Simulation summary

LaCoNiP2 (space group I-4m2), (100) facet, 7.6 Å film / DFT (PBEsol) / net magnetic moment μ: 0.00 μB per atom
Hf3ZrN3 (space group R3m) / DFT (PBEsol) / enthalpy of formation: -1.63 eV/atom
MoCo8 (space group I4/mmm) / r2SCAN meta-GGA (remark: doubtful) / enthalpy of formation: 0.12 eV/atom
Sc2ZrN3 (space group Immm), (001) surface, 19.1 Å film / HSE06 hybrid DFT / vacuum work function: 2.00 eV
FrCoF3 (space group P63/mmc) / HISS / calculated largest eigenvalue gap in the neighborhood of the Fermi level: 5.316 eV / calculated gap between the highest occupied and lowest unoccupied levels: 5.316 eV / highest spin magnetic moment among all atomic sites: 2.733 μ_B
Te3Se4 (space group C2/m), neutral Se-site vacancy (3-fold site), 35-atom cell, Te-rich / r²SCAN+D3(BJ)-ATM (remark: doubtful: it includes the strain energy of another functional's geometry) / formation energy: 0.42 eV
BaCaRh6Ge4 (space group P6/mmm) / optB88-vdW / cell volume per atom: 18.5 Å^3/atom
magnesium orthosilicate (space group Cmc21), Sn dopant on a Mg site (4-fold site), 1 in 20 / DFT (PBEsol) / substitutional energy: 5.64 eV
Mo4SSe4Te3 (space group Cm), neutral Se-site vacancy (site 2 of 4), 24-atom cell, from the pure elements / DFT-LDA (remark: doubtful: it includes the strain energy of another functional's geometry) / formation energy: 3.62 eV
VMo2CrO6 (space group R3), W dopant on a Cr site, 1 in 4 / HSE06 hybrid DFT (remark: doubtful: the moment doesn't fit the electron count, so bands are partly filled on this k-mesh) / calculated gap between the highest occupied and lowest unoccupied levels: 0.000 eV / cell spin magnetic moment: 2.25 μ_B / highest spin magnetic moment among all atomic sites: 2.532 μ_B
cadmium telluride (space group Pbca) / HSE06 hybrid DFT / a: 7.928 Å / b-axis lattice constant: 9.296 Å / c-axis lattice parameter: 8.091 Å / theoretical density: 5.347 g/cc / mean nearest-neighbor separation: 2.821 Å / shortest nearest-neighbor distance: 2.821 Å [observed: CdTe (F-43m): density = 5.86 g/cm³ (300 K)]
IrF4 (space group Fdd2), (010) surface, 16.7 Å film / r2SCAN meta-GGA / net magnetic moment μ: 0.31 μB per atom